When LiRuAs in P4/nmm is calculated with r²SCAN, the PDOS(EF) of ruthenium 4d orbitals per eV per atom of Ru is 0.73, the PDOS(EF) of arsenic 4s orbitals per eV per atom of As is 0.003 and the PDOS(EF) of arsenic 4p orbitals per eV per atom of As is 0.15.
When Zr2Ir3Pt3 in Pmmm, No. 47 is calculated with r²SCAN, the PDOS(EF) of zirconium 4d orbitals per eV per atom of Zr is 0.14, the PDOS(EF) of iridium 5d orbitals per eV per atom of Ir is 0.73 and the PDOS(EF) of platinum 5d orbitals per eV per atom of Pt is 0.45.
We ran r²SCAN on YRhP in I41md, No. 109 and found that its PDOS(EF) of yttrium 4d orbitals per eV per atom of Y is 0.46, its PDOS(EF) of rhodium 4d orbitals per eV per atom of Rh is 0.43 and its PDOS(EF) of phosphorus 3p orbitals per eV per atom of P is 0.30.
When HfTi2PdN in P4/mmm is calculated with r²SCAN, the PDOS(EF) of hafnium 5d orbitals per eV per atom of Hf is 0.33, the PDOS(EF) of titanium 3d orbitals per eV per atom of Ti is 0.76, the PDOS(EF) of palladium 4d orbitals per eV per atom of Pd is 0.21 and the PDOS(EF) of nitrogen 2p orbitals per eV per atom of N is 0.028.
We ran r2SCAN+U+rVV10 on K3Mn2I8 in R-3m, No. 166 and found that its PDOS(EF) of manganese 3d orbitals per eV per atom of Mn is 0.30 and its PDOS(EF) of iodine 5p orbitals per eV per atom of I is 0.77.
When BaRhAl2 in Cmcm, No. 63 is calculated with r²SCAN, the PDOS(EF) of barium 5d orbitals per eV per atom of Ba is 0.43, the PDOS(EF) of rhodium 4d orbitals per eV per atom of Rh is 0.39 and the PDOS(EF) of aluminum 3p orbitals per eV per atom of Al is 0.44.
When Mg2ZnIn8 in P4/mmm is calculated with r²SCAN, the PDOS(EF) of zinc 3d orbitals per eV per atom of Zn is 0.011, the PDOS(EF) of indium 5s orbitals per eV per atom of In is 0.13 and the PDOS(EF) of indium 5p orbitals per eV per atom of In is 0.33.
We ran r2SCAN+rVV10 on Ba8IrO2 in C2/m, No. 12 and found that its PDOS(EF) of barium 5d orbitals per eV per atom of Ba is 0.51, its PDOS(EF) of iridium 5d orbitals per eV per atom of Ir is 0.069 and its PDOS(EF) of oxygen 2p orbitals per eV per atom of O is 0.059.
We ran r²SCAN on Ti3NbMn2 in P4/mmm, No. 123 and found that its PDOS(EF) of titanium 3d orbitals per eV per atom of Ti is 0.61, its PDOS(EF) of niobium 4d orbitals per eV per atom of Nb is 0.97 and its PDOS(EF) of manganese 3d orbitals per eV per atom of Mn is 0.92.
We ran r²SCAN on K2Pd2NpS4 in C2/m and found that its PDOS(EF) of palladium 4d orbitals per eV per atom of Pd is 0.61, its PDOS(EF) of neptunium 6d orbitals per eV per atom of Np is 0.043, its PDOS(EF) of neptunium 5f orbitals per eV per atom of Np is 0.37 and its PDOS(EF) of sulfur 3p orbitals per eV per atom of S is 0.31.
When Mg14MnCu in P-6m2 is calculated with r²SCAN, the PDOS(EF) of manganese 3d orbitals per eV per atom of Mn is 0.81 and the PDOS(EF) of copper 3d orbitals per eV per atom of Cu is 0.055.
We ran r²SCAN on Hf3Rh4Ag in R-3m, No. 166 and found that its PDOS(EF) of hafnium 5d orbitals per eV per atom of Hf is 0.53, its PDOS(EF) of rhodium 4d orbitals per eV per atom of Rh is 0.56 and its PDOS(EF) of silver 4d orbitals per eV per atom of Ag is 0.054.
When Hf4Ta2Al3C3 in C2/c, No. 15 is calculated with r²SCAN, the PDOS(EF) of hafnium 5d orbitals per eV per atom of Hf is 0.40, the PDOS(EF) of tantalum 5d orbitals per eV per atom of Ta is 0.50, the PDOS(EF) of aluminum 3p orbitals per eV per atom of Al is 0.12 and the PDOS(EF) of carbon 2p orbitals per eV per atom of C is 0.039.
When La5Mg2In in I4/mmm, No. 139 is calculated with r²SCAN, the PDOS(EF) of lanthanum 5d orbitals per eV per atom of La is 1.40, the PDOS(EF) of lanthanum 4f orbitals per eV per atom of La is 0.13, the PDOS(EF) of indium 5s orbitals per eV per atom of In is 0.018 and the PDOS(EF) of indium 5p orbitals per eV per atom of In is 0.69.
When Ru2ZrAl in P4/mmm is calculated with r²SCAN, the PDOS(EF) of ruthenium 4d orbitals per eV per atom of Ru is 0.56, the PDOS(EF) of zirconium 4d orbitals per eV per atom of Zr is 0.40 and the PDOS(EF) of aluminum 3p orbitals per eV per atom of Al is 0.25.
When BaCm(PO4)2 in C2/c, No. 15 is calculated with r²SCAN, the PDOS(EF) of barium 5d orbitals per eV per atom of Ba is 0.027, the N_6d(EF) of curium in states/(eV·Cm atom) is 0.087, the N_5f(EF) of curium in states/(eV·Cm atom) is 1.55, the PDOS(EF) of phosphorus 3p orbitals per eV per atom of P is 0.007 and the PDOS(EF) of oxygen 2p orbitals per eV per atom of O is 0.44.
When Pd2PbBi in Cm, No. 8 is calculated with r²SCAN, the PDOS(EF) of palladium 4d orbitals per eV per atom of Pd is 0.20, the PDOS(EF) of lead 6s orbitals per eV per atom of Pb is 0.054, the PDOS(EF) of lead 6p orbitals per eV per atom of Pb is 0.34, the PDOS(EF) of bismuth 6s orbitals per eV per atom of Bi is 0.055 and the PDOS(EF) of bismuth 6p orbitals per eV per atom of Bi is 0.42.
We ran r²SCAN on Ti2GaSi in Amm2, No. 38 and found that its PDOS(EF) of titanium 3d orbitals per eV per atom of Ti is 0.91, its PDOS(EF) of gallium 4s orbitals per eV per atom of Ga is 0.004, its PDOS(EF) of gallium 4p orbitals per eV per atom of Ga is 0.093 and its PDOS(EF) of silicon 3p orbitals per eV per atom of Si is 0.051.
We ran r²SCAN on ordered W0.5Mo0.5Ni2 in Pmmm, No. 47 and found that its PDOS(EF) of tungsten 5d orbitals per eV per atom of W is 0.64, its PDOS(EF) of molybdenum 4d orbitals per eV per atom of Mo is 0.83 and its PDOS(EF) of nickel 3d orbitals per eV per atom of Ni is 0.49.
We ran r2SCAN+U on AgNiPdF6 in P42nm, No. 102 and found that its PDOS(EF) of silver 4d orbitals per eV per atom of Ag is 0.51, its PDOS(EF) of nickel 3d orbitals per eV per atom of Ni is 0.028, its PDOS(EF) of palladium 4d orbitals per eV per atom of Pd is 0.46 and its PDOS(EF) of fluorine 2p orbitals per eV per atom of F is 0.096.
When HfTi4Rh in C2/m is calculated with r²SCAN, the PDOS(EF) of hafnium 5d orbitals per eV per atom of Hf is 0.48, the PDOS(EF) of titanium 3d orbitals per eV per atom of Ti is 0.84 and the PDOS(EF) of rhodium 4d orbitals per eV per atom of Rh is 0.17.
We ran r²SCAN on Fe3Al in Pm-3n, No. 223 and found that its PDOS(EF) of iron 3d orbitals per eV per atom of Fe is 0.51 and its PDOS(EF) of aluminum 3p orbitals per eV per atom of Al is 0.21.
We ran r²SCAN on MnPd3Ag2 in Cmmm, No. 65 and found that its PDOS(EF) of manganese 3d orbitals per eV per atom of Mn is 0.088, its PDOS(EF) of palladium 4d orbitals per eV per atom of Pd is 0.12 and its PDOS(EF) of silver 4d orbitals per eV per atom of Ag is 0.040.
We ran r²SCAN on Ba2ZnGa7 in P-4m2, No. 115 and found that its PDOS(EF) of barium 5d orbitals per eV per atom of Ba is 0.30, its PDOS(EF) of zinc 3d orbitals per eV per atom of Zn is 0.011, its PDOS(EF) of gallium 4s orbitals per eV per atom of Ga is 0.040 and its PDOS(EF) of gallium 4p orbitals per eV per atom of Ga is 0.28.